Computed values

- the aqueous conversion of [MoO2(C2O4)2]²⁻ (distorted octahedral, singlet, ligand bound by 4 carboxyl O) to [MoO2(C2HO4)(C2O4)(OH)]²⁻ (octahedral, singlet, ligand bound by 3 carboxyl O, protonated at carboxyl O), balanced by liquid water; ligand, in any protonation state: oxalate: LC-ωPBE-D3(BJ)/SMD//B3LYP-D4 with no outer waters (remark: not checked against measurements) standard free energy change ΔG° at 25 °C 27.5 kJ/mol
- aqueous conversion of [VO(C3H2O4)(OH)(H2O)2] (distorted octahedral, singlet, ligand bound by 2 carboxyl O) to [VO2(C3H3O4)(H2O)2] (trigonal bipyramidal, singlet, ligand bound by 1 carboxyl O, protonated at carboxyl O), balanced by liquid water; ligand, in any protonation state: malonate: PBE0-D3(BJ)/SMD//B3LYP-D4 with no outer waters (remark: not checked against measurements) standard free energy change ΔG° at 25 °C 3.0 kJ/mol
- the aqueous conversion of [In(C3H2O4)(OH)(H2O)3] (octahedral, singlet, ligand bound by 2 carboxyl O) to [In(C3H2O4)(OH)(H2O)4] (octahedral, singlet, ligand bound by 1 carboxyl O), balanced by liquid water; ligand, in any protonation state: malonate: r2SCAN-D4/SMD//B3LYP-D4 with no outer waters (remark: not checked against measurements) standard free energy change ΔG° at 25 °C 23.5 kJ/mol
- the aqueous conversion of [MoO(HO2)(O2)2(H2O)]⁻ (roughly pentagonal bipyramidal, singlet, ligand bound by 5 O, protonated at O) to [MoO(H2O2)(O2)2(OH)]⁻ (pentagonal bipyramidal, singlet, ligand bound by 4 O and 1 OH, protonated at O and coordinated O), balanced by liquid water; ligand, in any protonation state: peroxide: r2SCAN-D4/SMD//B3LYP-D4 with no outer waters (remark: not checked against measurements) standard free energy change ΔG° at 25 °C 9.8 kJ/mol
- the aqueous conversion of [Ru(C6H5O7)(H2O)3] (octahedral, doublet, ligand bound by 1 alcohol O and 2 carboxyl O, protonated at carboxyl O) to [Ru(C6H6O7)(OH)(H2O)3] (octahedral, doublet, ligand bound by 1 alcohol O and 1 carboxyl O, protonated at carboxyl O ×2), balanced by liquid water; ligand, in any protonation state: citrate: ωB97M-V/SMD//B3LYP-D4 with no outer waters (remark: not checked against measurements) standard free energy change ΔG° at 25 °C 29.8 kJ/mol
- the aqueous conversion of [BiCl(OH)(H2O)4]⁺ (pentagonal pyramidal, singlet) to [BiCl(OH)(H2O)3]⁺ (square pyramidal, singlet), balanced by liquid water: LC-ωPBE-D3(BJ)/SMD//B3LYP-D4 with no outer waters (remark: not checked against measurements) standard free energy change ΔG° at 25 °C -12.1 kJ/mol
- aqueous conversion of [Ce(HSO4)(H2O)7]²⁺ (square antiprismatic, doublet, ligand bound by 1 sulfuryl O, protonated at sulfuryl O) to [Ce(HSO4)(H2O)8]²⁺ (tricapped trigonal prismatic, doublet, ligand bound by 1 sulfuryl O, protonated at sulfuryl O), balanced by liquid water; ligand, in any protonation state: sulfate: r2SCAN-D4/SMD//B3LYP-D4 with no outer waters (remark: not checked against measurements; Ce's f orbital was held fixed, which can move it by several kJ/mol) standard free energy change ΔG° at 25 °C -1.1 kJ/mol
- aqueous conversion of [Ni(OH)3(H2O)3]⁻ (distorted octahedral, triplet) to [Ni(OH)3(H2O)2]⁻ (square pyramidal, triplet), balanced by liquid water: ωB97M-V/SMD//B3LYP-D4 with no outer waters (remark: not checked against measurements) standard free energy change ΔG° at 25 °C -4.9 kJ/mol
- the aqueous conversion of [Ge(HO2)(OH)3(H2O)] (trigonal bipyramidal, singlet, ligand bound by 1 O, protonated at O) to [Ge(HO2)(OH)3] (tetrahedral, singlet, ligand bound by 1 O, protonated at O), balanced by liquid water; ligand, in any protonation state: peroxide: PBE0-D3(BJ)/SMD//B3LYP-D4 with no outer waters (remark: not checked against measurements) standard free energy change ΔG° at 25 °C -22.0 kJ/mol
- the aqueous conversion of [Cu(N2H4)(H2O)5]²⁺ (octahedral, doublet, ligand bound by 1 amine N) to [Cu(N2H4)(H2O)3]²⁺ (square planar, doublet, ligand bound by 1 amine N), balanced by liquid water; ligand, in any protonation state: hydrazine: ωB97M-V/SMD//B3LYP-D4 with no outer waters (remark: not checked against measurements) standard free energy change ΔG° at 25 °C 22.2 kJ/mol
- aqueous conversion of [Co(NH3)3(H2O)3]²⁺ (octahedral, quartet) to [Co(NH3)3(H2O)2]²⁺ (trigonal bipyramidal, quartet), balanced by liquid water: LC-ωPBE-D3(BJ)/SMD//B3LYP-D4 with no outer waters (remark: not checked against measurements) standard free energy change ΔG° at 25 °C 0.7 kJ/mol
- aqueous conversion of [Ce(NH3)(H2O)8]³⁺ (tricapped trigonal prismatic, doublet) to [Ce(NH3)(H2O)6]³⁺ (capped octahedral, doublet), balanced by liquid water: PBE0-D3(BJ)/SMD//B3LYP-D4 with no outer waters (remark: not checked against measurements) standard free energy change ΔG° at 25 °C -1.7 kJ/mol
- aqueous conversion of [BaCl(OH)(H2O)7] (distorted tricapped trigonal prismatic, singlet) to [BaCl(OH)(H2O)3] (trigonal bipyramidal, singlet), balanced by liquid water: ωB97M-V/SMD//B3LYP-D4 with no outer waters (remark: not checked against measurements) standard free energy change ΔG° at 25 °C 1.7 kJ/mol
- aqueous conversion of [Ni(C3H2O4)(H2O)4] (octahedral, triplet, ligand bound by 2 carboxyl O) to [Ni(C3H2O4)(H2O)5] (octahedral, triplet, ligand bound by 1 carboxyl O), balanced by liquid water; ligand, in any protonation state: malonate: ωB97M-V/SMD//B3LYP-D4 with no outer waters (remark: not checked against measurements) standard free energy change ΔG° at 25 °C 23.3 kJ/mol
- aqueous conversion of [Cd(C6H5N3)(H2O)5]²⁺ (octahedral, singlet, ligand bound by 1 ring N, protonated at ring N) to [Cd(C6H5N3)(H2O)4]²⁺ (trigonal bipyramidal, singlet, ligand bound by 1 ring N, protonated at ring N), balanced by liquid water; ligand, in any protonation state: benzotriazole: ωB97M-V/SMD//B3LYP-D4 with no outer waters (remark: not checked against measurements) standard free energy change ΔG° at 25 °C 11.1 kJ/mol
- aqueous conversion of [Ca(C4H4O6)(H2O)5] (dodecahedral, singlet, ligand bound by 2 alcohol OH and 1 carboxyl O, protonated at coordinated alcohol O ×2) to [Ca(C4H4O6)(H2O)6] (capped square antiprismatic, singlet, ligand bound by 2 alcohol OH and 1 carboxyl O, protonated at coordinated alcohol O ×2), balanced by liquid water; ligand, in any protonation state: L-tartrate: PBE0-D3(BJ)/SMD//B3LYP-D4 with no outer waters (remark: not checked against measurements) standard free energy change ΔG° at 25 °C 17.2 kJ/mol